DFT results

At the ωB97M-V//ωB97X-D3(BJ) level, the gas-phase dissociation HfCl4(CO)⁺ → HfCl3(CO) + Cl⁺ (remark: not checked against measurements) shows an E<sub>diss</sub> at 0 K of 7.07 eV.

At the r2SCAN-D4//ωB97X-D3(BJ) level, the gas-phase dissociative ionization e⁻ + tfac → CH3C(O)CHCO⁺ + CF3 + 2 e⁻ (parent molecule: the neutral radical of the trifluoroacetylacetonato ligand) (remark: not checked against measurements) shows a 0 K thermochemical limit for the reaction of 10.37 eV.

According to PBEsol on rescaled r2SCAN geometries, a free-standing 0.44 nm thick (11-20) film of TaN (P-6m2) (3 atomic layers, 300 K, current along [1-100]) (remark: not checked against measurements) has a ballistic conductance per unit width for a Fermi level shift of -0.2 eV of 4.09 G₀/nm, a ballistic conductance per unit width for a Fermi level shift of -0.1 eV of 4.04 G₀/nm, a ballistic conductance per unit width for a Fermi level shift of +0.1 eV of 3.71 G₀/nm and a ballistic conductance per unit width for a Fermi level shift of +0.2 eV of 3.32 G₀/nm.

At the HISS level, the Al vacancy in 2H-AlN (overall spin moment 1 μB when the defect charge is -2, 0 μB when it is -3, metastable arrangement when it is -2) (remark: such values missed their lab check) shows an E<sub>em</sub>^vert (e⁻ capture, initial q = -2) of 2.35 eV, a vertical photoionisation energy for electron release from charge state -3 of 4.18 eV, an E<sub>em</sub> for hole capture at q = -3 (vertical, if radiative) of 2.44 eV and a vertical valence-band-to-defect transition energy, initial charge -2 of 4.26 eV.

At the optB88-vdW//rev-vdW-DF2 level, the reaction Al(CH3)2Cl* → Al(CH3)Cl* + CH3* on Al/Sc-terminated Al3Sc(111) (remark: the same calculation in rev-vdW-DF2 missed its lab check) shows a forward activation barrier from the adsorbed reactant of 0.50 eV and an apparent activation energy relative to the gas-phase reactant of -0.98 eV.

According to r2SCAN-D4//ωB97X-D3(BJ), the gas-phase dissociative electron attachment e⁻ + Ti(NH2)(NMe2)2 → Ti(NMe2)2⁻ + NH2 (remark: not checked against measurements) has a 0 K thermochemical limit for the reaction of 3.78 eV.

According to RPBE//r2SCAN+rVV10, the reaction Si-H* + BCl3 → Si-BCl2* + HCl (ligand exchange on a hydrogen-ended surface) on H-covered Si(100)-(2×1) at 1 ML (one H per dimer atom) (surface supercell of 1.18 nm²) (remark: not checked against measurements) has an adsorption energy prior to reaction, negative for binding of 0.20 eV, an E(separated products) − E(separated reactants) of 0.83 eV, a reaction energy from separated reactants to adsorbed products, before desorption of 1.01 eV and a desorption energy of the volatile product of -0.18 eV.

At the r²SCAN level, a substitutional N dopant next to a native C interstitial in diamond (C) (most stable configuration of each charge state) shows a relaxation volume at charge -1, Fermi level at the top of the valence band of 10.3 Å^3, a V<sub>rel</sub> (q = -1, E<sub>F</sub> = CBM) of 9.4 Å^3, a biaxial strain coefficient of the defect formation energy ((001) plane, tensile positive), lowest value over all orientations, charge state -1, Fermi energy at the valence-band edge of -738 meV/%, a max. slope of formation energy vs. (001) biaxial tensile strain across orientational variants of the defect, q = -1, E<sub>F</sub> = VBM of -72 meV/%, a strain derivative of the defect formation energy for uniaxial stress along [110] (tensile strain positive), charge state -1, E<sub>F</sub> at the VBM, minimum over defect orientations of -364 meV/% and an upper limit over orientations of the formation energy vs. tensile strain slope, uniaxial stress along [110], charge -1, Fermi energy at the valence band edge of -13 meV/%.

At the r2SCAN on PBEsol geometries level, randomly placed Al atoms on Mo sites in Mo (Im-3m, #229) (N<sub>defects</sub>/N<sub>sites</sub> = 12.0/100) shows a rough proportion of the projected density of states (PDOS) at the Fermi energy due to molybdenum of 100 % and a rough proportion of the projected density of states (PDOS) at the Fermi energy due to aluminum of 0.0 %.

According to r2SCAN on r2SCAN+rVV10 geometries, the reaction Si-Si + H2O → Si-OH + H-Si of one molecule with one Si-Si bond in a-Si:H supercell of composition H<sub>12</sub>Si<sub>108</sub> (hydrogen atomic fraction 10%) (bond with the minimum transition-state energy among those sampled) (remark: barely checked against measurements; a learned potential made the glass; probably about 0.2 eV too low, to judge by coupled cluster on molecules) has a transition-state energy above the molecule's lowest state beside the bond of 1.09 eV.

At the HSE06+rVV10 on r2SCAN+rVV10 geometries level, Bi single atom on pristine 1H-phase MoSe<sub>2</sub> monolayer, free-standing (remark: not checked against measurements; assumes that the spin changes freely) shows a trans-sheet penetration energy barrier measured from the as-landed position of 5.13 eV.

According to r²SCAN, an O atom (bonded to 2 Ga and 2 Zn at 1.93 to 2.19 Å) in amorphous indium gallium zinc oxide with an atomic ratio of In:Ga:Zn = 2:1:3 (pristine, quenched model 2) (remark: such values missed their lab check; a learned potential made the glass) has an electric quadrupole coupling constant C_Q of the O-17 nucleus of 3.50 MHz and an EFG asymmetry parameter η of 0.22.

At the rev-vdW-DF2 level, Ru(0001) with adsorbed cyclo-CH(CH<sub>2</sub>CH<sub>3</sub>)CH<sub>2</sub>CH<sub>2</sub>CH<sub>2</sub>CH<sub>2</sub>CH<sub>2</sub> (remark: this method missed its lab check on binding energies) shows a harmonic-oscillator adsorption free energy at 10 Pa, 200 °C of 0.27 eV, a harmonic-oscillator adsorption free energy at 10 Pa, 300 °C of 0.53 eV and a harmonic-oscillator adsorption free energy at 10 Pa, 400 °C of 0.79 eV.

According to ωB97M-V//ωB97X-D3(BJ), the gas-phase dissociative ionization e⁻ + BBr3(OMe2) → BBr3 + Me2O⁺ + 2 e⁻ (remark: not checked against measurements) has a 0 K thermochemical limit for the reaction of 10.34 eV.

According to a collision-limit estimate on ωB97M(2)//PBE0-D3(BJ) with Lindemann falloff, the gas-phase reaction MoI3 → MoI2 + I (remark: not checked against measurements) has a common logarithm of an upper bound to k in s⁻¹ at 300 °C, N<sub>2</sub> bath gas at 100 Pa of -10.3.

At the GGA-PBEsol level, Cu at the fcc Rh Σ5 (310)[001] symmetric tilt GB (solute concentration at the boundary of 1 atom/0.91 nm²) (remark: only its sign in r2SCAN was checked against measurements) shows an effect of solute on work of separation, per solute atom, Rice-Wang (positive = cohesion-enhancing, negative = embrittling), without solute rearrangement to other surface sites of -0.05 eV.